First-principles data

When a P-for-C substitution (next to 3 Hf and 3 W) in Hf2WTiC4 (space group R3m) (1 in 16) is calculated with DFT-PBEsol, the electronic density of states near the Fermi level (within about 0.4 eV) is 0.194 states/eV per atom.
When a neutral missing Zn atom in NbPd6Zn (space group P4/mmm) (32-atom cell) is calculated with HISS, the electronic density of states near the Fermi level (within about 0.4 eV) is 0.336 states/eV per atom.
We ran BEEF-vdW on BaAgAlGaSn (space group C2) and found that its electronic density of states near the Fermi level (within about 0.4 eV) is 0.367 states/eV per atom.
When Mg2Pt9Sb (space group P4/mmm) is calculated with optB86b-vdW, the electronic density of states near the Fermi level (within about 0.4 eV) is 0.625 states/eV per atom.
When Ti3Zn3N (space group Fd-3m) is calculated with r2SCAN+rVV10, the electronic density of states near the Fermi level (within about 0.4 eV) is 0.678 states/eV per atom.
When Fe substituting for Co (site 2 of 3) in La2Co5B4 (space group Fmmm) (1 in 15) is calculated with DFT-PBEsol, the electronic density of states near the Fermi level (within about 0.4 eV) is 0.444 states/eV per atom.
When LiAl2Pt3Pd6 (space group C2/m) is calculated with DFT-PBEsol, the electronic density of states near the Fermi level (within about 0.4 eV) is 0.762 states/eV per atom, the VRH shear modulus G is 68.41 GPa, the E_VRH is 183.6 GPa, the highest Γ-point phonon frequency of the simulation cell is 363.1 cm-1, the mixing energy relative to LiPtPd2 and AlPtPd2 in the P4/mmm structure is 0.568 meV/atom and the VRH Poisson's ratio is 0.342.
When PtAuGa2 (space group P-3m1) is calculated with hybrid DFT (HSE06), the electronic density of states near the Fermi level (within about 0.4 eV) is 0.307 states/eV per atom.